{"formula": "hexagonal KGa3Al2SnP6", "sg": "#186", "case": "(11-20) slab", "xc": "DFT-r2SCAN", "specific surface energy [J/m2]": 0.89}
{"formula": "cubic Ta2Mn13Co8B6", "sg": "#225", "xc": "DFT-r2SCAN", "remark": "the magnetic order is undecided", "maximum local magnetic moment [μ_B]": 3.50, "saturation magnetic polarisation J_s [T]": 0.10, "Fermi-level spin polarization magnitude [%]": 20, "energetic preference for ferromagnetism over the lowest-lying alternative ordering [meV per magnetic atom]": -81.8}
{"formula": "monoclinic Sc4TaN5", "sg": "#12", "xc": "DFT-r2SCAN", "magnetic moment [μB/atom]": 0.00}
{"formula": "tetragonal SiS2 (silicon disulfide)", "sg": "#137", "xc": "r2SCAN+rVV10", "bulk modulus B [GPa]": 37}
{"formula": "SrMg2As2", "sg": "P-3m1", "xc": "r2SCAN+rVV10", "theoretical bandgap energy [eV]": 1.70}
{"formula": "trigonal Li2CaSe2", "sg": "#164", "xc": "r2SCAN+rVV10", "formation energy [eV/atom]": -1.78}
{"formula": "tetragonal Zn2SnS4", "sg": "#82", "xc": "r2SCANh", "theoretical minimum vertical gap between the valence and conduction bands [eV]": 2.61, "theoretical band gap with SOC [eV]": 2.59, "crystal density [g cm⁻³]": 4.01, "formation energy ΔE_cp relative to the most competing phases [meV atom⁻¹]": 42}
{"formula": "tetragonal MgIn2SnP4", "sg": "#121", "xc": "DFT-HSE06", "theoretical bandgap energy [eV]": 1.81}
{"formula": "SrO3", "sg": "Aea2", "xc": "DFT-r2SCAN", "elastic shear modulus [GPa]": 20, "E-modulus [GPa]": 54}
{"formula": "rhombohedral LiMn3AsTe3", "sg": "#160", "case": "double counting: fixed, bands: r2scan, kelvin: 600, wavelength: 5000", "xc": "r2SCAN+DMFT at 600 K with no U on the anions and a fixed double counting", "paramagnetic gap from the DMFT optics calculation [eV]": 0.0, "reflectance at a wavelength of 5000 nm from dynamical mean-field theory [%]": 70, "optical absorption coefficient α at λ = 5000 nm (DMFT) [per μm]": 13.9, "conductivity spectral weight from 0 to 0.5 eV in DMFT, normalised to its band-theory value [%]": 52, "solar absorptance α_s of a planar surface (DMFT) [%]": 63, "T_vis of a 10 nm metal film from DMFT [%]": 50}
{"formula": "tetragonal TaMo2Sn", "sg": "#131", "xc": "DFT-r2SCAN", "magnetic moment [μB/atom]": 0.00}
{"formula": "OsSiTe", "sg": "P21/c", "xc": "DD-RSH-CAM with spin-orbit coupling", "theoretical DD-RSH-CAM direct–fundamental gap difference E_g,dir − E_g [eV]": 0.34}